ScVC2 (P63/mmc) by DFT-PBE => magnetic moment per atom 0.00 Bohr magnetons per atom
AgIn₂ (I4/mmm, tetragonal), Fmmm input geometry by DFT-PBE => computed band gap 0.00 eV; vs expt.: AgIn2 (C16, I4/mcm): band gap = 0 eV (a metal, no gap)
ordered Sn₀.₅Si₀.₅C (P3m1, trigonal), -2% uniaxial deformation along [0001] by HSE06@PBE => computed minimum direct band gap 2.914 eV
SnGeN2 (Ima2), -1.5% biaxial strain in the (010) plane by PET-OMat-S (machine-learned potential) => atomic volume 14.1 Å^3/atom
Li₂HfMoO₄ (P6̄m2, hexagonal) by DFT-PBEsol => computed band gap 0.00 eV
CuSnO2 (P4mm) by vdW-DF-cx => N(E) within ~0.2 eV of EF 0.469 states/eV per atom, Fermi-surface average of vF 3.162 10⁵ m/s
LaYO3 (P3m1), on the lattice of LaScO3 by SevenNet-l3i5 (machine-learned potential) => lowest zone-center optical phonon frequency (negative if imaginary) 118.0 cm⁻¹
AlHf2NbO8 (I-4) by DFT-PBEsol (remark: without LO-TO splitting) => maximum zone-center phonon frequency (no LO-TO splitting) 797 cm⁻¹